Simulation summary

Within HSE06 on r2SCAN geometries, Fe_Ga at the As core of the 30° Shockley partial dislocation in GaAs in F-43m, cubic (Burgers vector 1/6⟨112⟩, line along ⟨110⟩, glide plane (111), core structure: glide set, with its core atoms paired along the line, one defect per 16.0 Å of line) (remark: not checked against measurements; includes the potential of a charged line, which depends on the cell) is found to have a (0/-1) transition level above the bulk valence band maximum for the defect at the dislocation core of 0.16 eV.
Within HSE06 on r2SCAN geometries, F_C at the C core of the basal-plane 30° Shockley partial dislocation in SiC in P6_3mc, hexagonal (4H polytype, Burgers vector 1/3⟨1-100⟩, line along ⟨11-20⟩, glide plane (0001), core structure: glide set, with its core atoms paired along the line, one defect per 12.3 Å of line) (remark: not checked against measurements) is found to have a 0/-1 charge-state transition energy in the bulk crystal, away from the dislocation, referenced to the bulk valence band edge of 3.02 eV.